Computed values

Formula  Symmetry  System  Theory  Remark  Result
ordered Cd$_{0.875}$Zn$_{0.125}$Se$_{0.125}$Te$_{0.875}$  Cm, #8  Sb dopant on a Te site (site 3 of 7), 1/21 substitution  mBEEF  doubtful: the moment doesn't fit the electron count, so bands are partly filled on this k-mesh  cell spin magnetic moment 0.568 μ_B; highest spin magnetic moment among all atomic sites 0.098 μ_B
La$_2$AgSi(0 1 0) slab  P2$_1$/m, #11  t$_{film}$ = 6.6 Å  hybrid DFT (HSE06)  -  D(E) averaged from about 0.2 eV below to about 0.2 eV above E$_F$ 0.789 states/eV per atom
InSbTe2  R3m  Bi substituting for Te (site 1 of 2), 1 in 14  MS1  doubtful  substitution energy E$_{sub}$ 0.5 eV
Pt$_2$Ni(0 0 1) slab  I4$_1$/amd, #141  t$_{film}$ = 5.7 Å  r2SCAN+rVV10  -  γ$_{surf}$ 2.8 J/m2
Pt4Ag2SeS5  Cm  -  PET-OMat-S+D3(BJ) (machine-learned potential)  -  mean atomic volume 18 Å³/atom
ScCoNiGa  F$\bar{4}$3m, #216  -  DFT (r2SCAN)  -  lattice parameter along the a axis 5.994 Å
Al$_7$BSb$_8$  Imm2, #44  -  LAK  -  hole effective mass (harmonic mean over directions) 0.269 m₀
YCuSi  P63/mmc  -  MACE-MPA-0 (machine-learned potential)  -  formation energy from the elements -0.7 eV per atom
sodium aluminum iodide  I$\bar{4}$, #82  -  DFT (r2SCAN)  -  hole effective mass (harmonic mean over directions) 2.132 m₀
ZrGeSSe3  Cmc21  -  HSE06+D3  -  computed E$_g$ 1.4 eV
Cu2ZnSnSeTe3  Cm  (010) surface, 8.5 Å film  hybrid DFT (HSE06)  -  conduction band minimum below the vacuum level 3.4 eV
SnGe$_5$Se$_5$Te  P3m1, #156  neutral Ge-on-Te antisite, 48-atom cell, chemical potentials of the pure elements  DFT (r2SCAN)  doubtful: it includes the strain energy of another functional's geometry  energy of formation 1.0 eV
MnPt3  P63/mmc  -  PET-OMat-S (machine-learned potential)  -  formation energy from the elements -0.3 eV per atom
Ti3Ni4Ge2Si2  C2/m  neutral Si vacancy, 33-atom cell, from the pure elements  DFT (r2SCAN)  -  energy of formation 3.2 eV
scandium dioxide  C2/m, #12  -  hybrid DFT (HSE06)  -  formation energy from the elements -3.0 eV per atom
SrCu2Se2  P-3m1  (11-20) surface, 4.1 Å film  rev-vdW-DF2  doubtful: it includes the strain energy of another functional's geometry  γ$_{surf}$ 0.5 J/m2
In$_2$GaPAs$_2$  P1, #1  S dopant on a P site, 1/6 substitution  DFT (PBEsol)  doubtful  substitution energy E$_{sub}$ 0.0 eV
CrFe$_2$Al  P4/mmm, #123  neutral Al-on-Cr antisite, 32 atoms/cell  PBEsol+DMFT  -  largest lasting magnetic moment of any d shell in the paramagnetic regime 0.598 μ_B; maximum equal-time d-shell moment 2.065 μ_B
Li2MnTeO6  C2  -  r2SCAN+rVV10  -  highest spin magnetic moment among all atomic sites 2.621 μ_B
CoCrFeO$_4$  Imma, #74  Pb dopant on a Fe site, 1/4 substitution  DFT (PBEsol)  not the ground state  D(E) averaged from about 0.4 eV below to about 0.4 eV above E$_F$ 0.521 states/eV per atom; spin polarisation in the vicinity of the Fermi level -39.82 %; cell spin magnetic moment 23.24 μ_B; highest spin magnetic moment among all atomic sites 3.325 μ_B
LuH$_2$Br  R$\bar{3}$m, #166  -  PET-OMAD-S+D3(BJ) (machine-learned potential)  without LO-TO splitting  highest-frequency Γ mode without LO–TO splitting 1381 1/cm
RbZnI$_3$  C2/m, #12  -  DFT (r2SCAN)  -  electron effective mass m* 0.39 m₀
Ta4RuRh3Ga2Al2  Imm2  -  DFT (r2SCAN)  -  bulk modulus B 213 GPa
CaMgAg$_6$  Pmm2, #25  -  vdW-DF2  -  D(E) averaged from about 0.4 eV below to about 0.4 eV above E$_F$ 0.345 states/eV per atom